{"formula": "Be₂GeO₄", "sg": "I4̄2d", "xc": "HSE", "calculated least direct gap [eV]": 6.05, "calculated band gap with spin-orbit coupling [eV]": 6.02, "density [g/cm³]": 4.25, "energy above competing phases [meV/atom]": 74, "measured": "Be2GeO4 (R-3): density 3.868 g/cm³"}